According to r²SCAN+rVV10, BaSrPd2Ga2Sn4 in Amm2 has a volume per atom of 24.4 Å³/atom.